First-principles data

HfMn2Cu3 [P4/mmm] | MACE-MPA-0 (machine-learned potential) | heat of formation 0.08 eV/atom